At the MACE-MPA-0 (machine-learned potential) level, Si2GeO6 (space group C2) shows a highest phonon frequency at q = 0 for the cell used in the calculation of 1084 cm^-1 and a formation energy referenced to the P3221 phases of SiO$_2$ and GeO$_2$ of 8.072 meV/atom.
According to r2SCAN+rVV10, Sn$_3$PbTe$_4$ (space group Pm$\bar{3}$m, No. 221) has a highest phonon frequency at q = 0 for the cell used in the calculation of 90.74 cm^-1.
At the DFT-PBE level, AlSb (space group F$\bar{4}$3m, No. 216) shows a highest phonon frequency at q = 0 for the cell used in the calculation of 329.6 cm^-1.
At the PBEsol+U level, zinc-blende MgO shows a highest phonon frequency at q = 0 for the cell used in the calculation of 520.5 cm^-1.
At the PBEsol+D3(BJ) level, rock-salt CaTe (space group Fm-3m) shows a highest phonon frequency at q = 0 for the cell used in the calculation of 189.6 cm^-1.
According to MACE-MPA-0 (machine-learned potential), ordered HgS$_{0.5}$Te$_{0.5}$ (space group Pmn2$_1$, No. 31) has a highest phonon frequency at q = 0 for the cell used in the calculation of 224.6 cm^-1.
At the MACE-MPA-0 (machine-learned potential) level, Ba2SrCaNb4O12 (space group I4/mmm) shows a highest phonon frequency at q = 0 for the cell used in the calculation of 646.4 cm^-1 and a formation energy referenced to the P4/mmm phases of BaSrNb$_2$O$_6$ and BaCaNb$_2$O$_6$ of 0.640 meV/atom.
According to DFT-r2SCAN, ordered In$_{0.5}$Al$_{0.5}$As$_{0.25}$P$_{0.5}$Sb$_{0.25}$ (space group Pm, No. 6) has a highest phonon frequency at q = 0 for the cell used in the calculation of 403.5 cm^-1 and a formation energy referenced to the Amm2 phases of In$_2$Al$_2$P$_3$Sb and In$_2$Al$_2$As$_3$Sb of 4.915 meV/atom.
At the PET-OMat-S (machine-learned potential) level, K$_3$AgCrSeO$_8$ (space group P3m1, No. 156) shows a highest phonon frequency at q = 0 for the cell used in the calculation of 943.9 cm^-1.
At the MACE-MPA-0 (machine-learned potential) level, Ba$_2$SrSnHf$_4$O$_{12}$ (space group I4/mmm, No. 139) shows a highest phonon frequency at q = 0 for the cell used in the calculation of 787.2 cm^-1.
At the SevenNet-l3i5 (machine-learned potential) level, SrCaNbTiO$_6$ (space group Pmmm, No. 47) shows a highest phonon frequency at q = 0 for the cell used in the calculation of 712.8 cm^-1.
At the MACE-MPA-0 (machine-learned potential) level, KH2OBrCl2 (space group Pc) (remark: doubtful) shows a highest phonon frequency at q = 0 for the cell used in the calculation of 3442 cm^-1.
At the DFT (LDA) level, half-Heusler LiZnAs (space group F$\bar{4}$3m, No. 216) shows a highest phonon frequency at q = 0 for the cell used in the calculation of 382.1 cm^-1.
According to r2SCAN+rVV10, As$_2$SeS$_2$ (space group Cm, No. 8) has a highest phonon frequency at q = 0 for the cell used in the calculation of 340.0 cm^-1 and a formation energy referenced to the C2/m phases of As$_2$Se$_3$ and As$_2$S$_3$ of 10.47 meV/atom.
According to SevenNet-0+D3(BJ) (machine-learned potential), MgGeAs2 (space group I-42d) has a highest phonon frequency at q = 0 for the cell used in the calculation of 277.5 cm^-1.
According to PET-OMAD-S (machine-learned potential), ordered In$_{0.25}$Al$_{0.75}$As (space group I$\bar{4}$2m, No. 121) has a highest phonon frequency at q = 0 for the cell used in the calculation of 357.5 cm^-1.